{"compound": "InGaZnO4 quenched into the amorphous state at 270 K ps⁻¹", "system": "Ga atom (neighbours O at 1.86, 1.90 and 1.91 Å; H at 1.67 and 2.05 Å; nearest metal Zn at 3.17 Å; 1.67 Å from the defect) at an O vacancy holding two H (charge 0; as two H on metals; the missing O was bonded to 1 In, 1 Ga and 2 Zn; nearest metals Ga at 1.8 Å, Zn at 2.0 Å, In at 2.2 Å, Zn at 2.3 Å and In at 3.6 Å)", "method": "HSE06 on r2SCAN geometries", "remark": "such values missed their lab check; a learned potential made the glass", "nuclear quadrupole coupling constant C_Q of ⁷¹Ga [MHz]": 23.4, "asymmetry parameter of the nuclear quadrupole interaction": 0.18}
{"compound": "zinc substituted for lithium at the 180° domain wall on the (11-20) plane of LiNbO3 (space group R3c)", "system": "the Y wall, charge +1, defect at (0.25, 0.25, 0.25) of the non-polar parent's rhombohedral cell, one defect per 82 Å² of wall", "method": "r2SCAN+rVV10", "remark": "not checked against measurements", "ΔE‡ for motion of the undefected domain wall, same area of wall [eV]": 0.212}
{"compound": "amorphous HfSiO4", "system": "one H2 molecule, at one cell's lowest site, centred 2.69 Å from the nearest atom of the undisturbed glass, closest contact H to O 2.36 Å, at rest", "method": "r2SCAN+rVV10", "remark": "a learned potential made the glass", "atoms-in-molecules (AIM) net molecular charge [e]": 0.01, "separation of the bonded atoms in the molecule [Å]": 0.745, "maximum host-atom displacement [Å]": 0.03, "ΔE_strain of the amorphous host [eV]": 0.00}
{"compound": "amorphous Al2O3 with 7.2 OH per nm²", "system": "reaction C6H6N* + H2 → aniline + H* at a full inhibitor layer of aniline (bound by aniline + OH* → C6H6N* + H2O; 4.5 per nm²), 1.11 nm² cell", "method": "optB88-vdW//r2SCAN+rVV10", "remark": "r2SCAN+rVV10 missed its lab check on layers' densities and losses; one patch of a glass that a learned potential made; the slab has a lower form", "transition-state energy relative to the adsorbed state [eV]": 1.76, "apparent activation energy relative to the separated reactants [eV]": 1.66, "E(adsorbed products) − E(separated reactants) [eV]": 1.01, "reaction energy from the separated reactants to the separated products [eV]": 1.68, "energy cost of desorbing the volatile by-product [eV]": 0.66}
{"compound": "NH2NH adsorbed on O-precovered Ru(0001) with 9.8 O atoms per nm²", "system": "1.02 nm² cell", "method": "rev-vdW-DF2", "minimum adsorbate–surface N–Ru distance [Å]": 2.08, "N–H bond length in the adsorbate [Å]": 1.03, "d(N–N) in the adsorbate [Å]": 1.45}
{"compound": "solid In(C7H14NOS)3 (C7H14NOS has SMILES CC(C)N(C(=O)[S-])C(C)C)", "system": "molecular crystal, space group P-1, 2 formula units per primitive cell", "method": "r2SCAN+rVV10//rev-vdW-DF2", "remark": "the same calculation in rev-vdW-DF2 missed its lab check on differences between like compounds", "static sublimation energy without vibrational contributions [kJ mol⁻¹]": 193.2, "heat of sublimation at 298 K [kJ mol⁻¹]": 189.8}
{"compound": "CsRh2As2", "space_group": "I4/mmm", "system": "r2SCAN structure", "method": "r²SCAN", "a-axis ρ₀λ figure of merit in the constant-mean-free-path approximation [×10⁻¹⁶ Ω m²]": 19.4, "product of bulk resistivity and electron mean free path for current along c, with constant mean free path [×10⁻¹⁶ Ω m²]": 160, "constant-mean-free-path ρλ (harmonic mean over the three principal axes) [×10⁻¹⁶ Ω m²]": 27.4}
{"compound": "a-Si3N4 slab terminated by NH2 (4.3 nm⁻²) and NH (4.3 nm⁻²)", "system": "tricarbonyl(trimethylenemethane)ruthenium adsorbed on a full inhibitor layer of benzenethiol (bound by PhSH + NH2* → C6H5S* + NH3; 3.4 per nm²), less one molecule per cell,, 1.16 nm² cell, gas at 10 Pa", "method": "transition-state theory on optB88-vdW//r2SCAN+rVV10", "remark": "not checked against measurements; one patch of a glass that a learned potential made; the slab has a lower form; with estimated vibrations", "log10(equilibrium coverage) of the molecularly adsorbed species at 250 °C, as a fraction of sites and with reactions neglected": -7.8}
{"compound": "B-Nb2O5", "space_group": "C2/c", "system": "interstitial As", "method": "HSE", "d_min(As–O), q = +5 [Å]": 1.79, "d_min(As–O), q = +3 [Å]": 1.81, "d_min(As–O), q = +2 [Å]": 1.81, "d_min(As–O), q = -1 [Å]": 2.01}
{"compound": "gaseous Ti(NEt2)⁺", "system": "triplet, rearranged, cation of: (diethylamido)titanium", "method": "ωB97X-D3(BJ)", "vibrational zero-point energy [eV]": 3.777}
{"compound": "CHNH on the (321) surface of molybdenum", "method": "optB88-vdW//rev-vdW-DF2", "remark": "the same calculation in rev-vdW-DF2 missed its lab check", "ΔE_form with CH4, NH3 and H2 gases as the energy reference [eV]": 0.08}
{"compound": "Ir6Sn5B2 (iridium tin boride)", "space_group": "P-62m, #189", "system": "r2SCAN structure", "method": "r²SCAN", "a-axis ρ₀λ figure of merit in the constant-mean-free-path approximation [×10⁻¹⁶ Ω m²]": 37.2, "product of bulk resistivity and electron mean free path for current along c, with constant mean free path [×10⁻¹⁶ Ω m²]": 19.9, "constant-mean-free-path ρλ (harmonic mean over the three principal axes) [×10⁻¹⁶ Ω m²]": 28.8}
{"compound": "gas-phase reaction SiH3(OtBu) → SiH3(OH) + Me2C=CH2", "method": "ωB97M(2)//PBE0-D3(BJ)", "remark": "not checked against measurements", "molar enthalpy of reaction, Δ_rH_m, at 298 K [kJ mol⁻¹]": 62.5}
{"compound": "the reaction CF* → C* + F* on Rh(211)", "method": "rev-vdW-DF2", "remark": "this method missed its lab check", "activation barrier relative to the adsorbed reactant [eV]": 0.73}
{"compound": "wurtzite GaN", "space_group": "P6_3mc, #186", "system": "Ta_i center, in the growth that favours it most, with chemical potentials relative to the elements of -1.4 eV for Ta", "method": "r2SCAN with HSE06 band edges", "remark": "a lower state may be missing; the guest may have taken a host atom's site; not checked against measurements", "formation energy (charge +2, Fermi level at VBM) [eV]": 4.89}
{"compound": "Al on N's site in a stack of amorphous HfO2 and amorphous SiO2 between TiN(001) electrodes with 1.7 more O per nm²", "system": "2.3 Å from the electrode's outer plane at interface 1 (with the amorphous HfO2), at a site bonded to 5 Ti, 8.6×10¹³ per cm²", "method": "HSE", "remark": "one site in one model; the defect moves or rebonds away from this site; includes another atom's leaving its site; includes a wider rearrangement of the stack; only its sign was checked against measurements", "shift in electron barrier height (positive if the EWF increases) [eV]": -0.28}
{"compound": "tetragonal Hf0.5Zr0.5O2 in P42/nmc with W at 6.25% of the cation sites and cation vacancies at 3.12% of the cation sites for charge neutrality", "system": "stress-free, one quasi-random Zr15Hf14W2O64 cell", "method": "HSE06 on r2SCAN+rVV10 geometries", "remark": "the same calculation in r2SCAN+rVV10 missed its lab check; the tetragonal cell is distorted, and is tetragonal only on average", "energy relative to the polar orthorhombic Pca2_1 phase [meV per formula unit]": 8.3}
{"compound": "α-cristobalite SiO2(101) with 4.9 single silanols per nm²", "system": "etch step (*O)3SiF + CH2F2(g) → (*O)2SiF2 + *OCH2F (CH2F2 breaking the Si-O back bond), 1.63 nm² cell", "method": "ωB97M-V//r2SCAN+rVV10 with a CCSD(T) cluster correction", "remark": "not checked against measurements", "adsorption energy before reaction (negative if bound) [eV]": -0.38, "reaction energy with the separated reactants as the zero of energy [eV]": 0.21}
{"compound": "the gas-phase dissociative ionization e⁻ + SeCl(NMe2) → SeCl⁺ + NMe2 + 2 e⁻", "method": "ωB97M-V//ωB97X-D3(BJ)", "remark": "not checked against measurements", "minimum energy thermochemically required for the reaction at 0 K [eV]": 11.62}
{"compound": "bond scission of adsorbed SiH2CH3 that gives CH3* and SiH2* on the Si-terminated (110) surface of Mo3Si", "method": "r2SCAN+rVV10//rev-vdW-DF2", "remark": "not checked against measurements", "ΔE_rxn (species adsorbed separately) [eV]": 0.34}
{"compound": "ordered Hf0.5Zr0.5O2", "space_group": "Pc, #7", "system": "V_O–H_i center, polar orthorhombic phase, Hf and Zr in alternate (001) planes, charge -1, on the O site with 2 Hf at 2.13 to 2.25 Å and 2 Zr at 2.13 to 2.26 Å, atom: Hf with 1 H at 1.98 Å and 6 O at 2.06 to 2.23 Å, 2.0 Å from the defect", "method": "r2SCAN ΔSCF", "remark": "such values missed their lab check, which had only other elements; the frozen core may make Hf's shifts 10 to 20% too large", "ΔEB(Hf 4f) relative to the perfect crystal [eV]": -0.69, "initial-state Hf 4f binding-energy shift with respect to the pristine crystal [eV]": -0.36, "screening contribution to the Hf 4f binding-energy shift with respect to the pristine crystal [eV]": -0.33}
{"compound": "individual Ti atom on a free-standing 1H-MoSe2 monolayer in which O occupies one Se site of the upper Se plane", "system": "at its deepest site", "method": "r2SCAN+rVV10", "minimum Ti–Se distance [Å]": 2.53}
{"compound": "Cu", "space_group": "Fm-3m, #225", "system": "in biaxial tension in (110), equal strains in the plane, free along its normal", "method": "r²SCAN", "perpendicular strain ε⊥ at an in-plane biaxial strain of 0.8% [%]": -0.6, "perpendicular strain ε⊥ at an in-plane biaxial strain of 2% [%]": -1.5, "perpendicular strain ε⊥ at an in-plane biaxial strain of 4% [%]": -2.6, "perpendicular strain ε⊥ at an in-plane biaxial strain of 6% [%]": -3.5}
{"compound": "amorphous carbon-doped silicon oxide (SiCOH) with a methyl/Si molar ratio of one third (represented by Si30C10O55H30)", "system": "reaction Si-O + HCl → Si-Cl + H-O of one molecule with one Si-O bond, at one 1.63 Å bond picked as typical, with the attacked Si bonded to 3 O and 1 C, and the leaving O to 2 Si at an angle of 144° to the bond", "method": "r2SCAN+rVV10", "remark": "the glass is a bond-switching model; the highest of 2 saddles", "ΔE_ZPE at the TS (vs. free gas + empty glass) [eV]": 0.11}
{"compound": "rhombohedral AlF3", "system": "Cr_i center, with the pure elements as reservoirs", "method": "HSE", "remark": "a lower state may be missing; a hybrid suits this metal reservoir poorly; not checked against measurements", "formation energy with the Fermi level at midgap [eV]": 1.63, "stable charge state q at midgap EF [e]": 2, "formation energy (charge +2, Fermi level at VBM) [eV]": -8.90, "formation energy (charge +1, Fermi level at VBM) [eV]": -3.19}
{"compound": "Mo-site-doped 2H-MoSe2 (P63/mmc) with an atomic ratio V/(Mo + V) of 2% (3.2×10²⁰ cm⁻³)", "system": "bulk layered crystal, periodic array of neutral dopants, at the undoped r2SCAN+rVV10 lattice, no spin-orbit coupling", "method": "TASK on r2SCAN+rVV10 geometries", "remark": "the same calculation in HSE06 missed its lab check", "calculated doping-induced band gap change between the host-like band edges [eV]": -0.035}
{"compound": "Al0.67Sc0.33N:Gd (12.5 cat%), layered hexagonal structure with the layers fixed flat", "system": "stress-free, one quasi-random Al26Sc16Gd6N48 cell", "method": "r²SCAN", "remark": "the same calculation in HSE06 missed its lab check; 4f levels left out", "calculated bandgap energy (counting any defect levels) [eV]": 1.41}
{"compound": "H_i (intralayer) in free-standing monolayer 2H-WSe2", "method": "HSE", "most stable charge state for EF at midgap [e]": 1, "stable charge state, max. [e]": 1, "smallest stable q (signed) [e]": 0.00}
{"compound": "free-standing 1T-ZrSe2 ML with OH in place of one Se atom", "method": "rev-vdW-DF2", "remark": "depends on the cell's size; a lower bound, as the guest's own compounds aren't counted; not checked against measurements", "E_form (neutral), Zr-rich, O from O2(g) and H from H2(g) [eV]": -4.24, "E_form (neutral), Se-rich, O from O2(g) and H from H2(g) [eV]": -2.30}
{"compound": "TiN (100) surface, bare before adsorption, with 8.4 × 10¹⁴ Br atoms/cm² adsorbed", "system": "removal of one surface atom as TiBr4(g), 0.71 nm² cell", "method": "rev-vdW-DF2//r2SCAN+rVV10", "remark": "not checked against measurements; an upper bound", "removal energy at the easiest site found, with any ligands taken from the surface [eV]": 2.90}
{"compound": "NiAl", "space_group": "Pm-3m", "system": "in biaxial tension in (100), equal strains in the plane, free along its normal", "method": "r²SCAN", "effective elastic constant of the slowest sound wave at a biaxial strain of 4% [GPa]": 17.3, "effective elastic constant of the slowest sound wave at a biaxial strain of 6% [GPa]": 11.5}
{"compound": "initially bare m-ZrO2(-111) after adsorption of 0.8 HCl/nm²", "system": "1.33 nm² cell", "method": "RPBE//r2SCAN+rVV10", "change in the vacuum level from the unmodified surface, with potentials aligned deep in the slab [eV]": 0.13}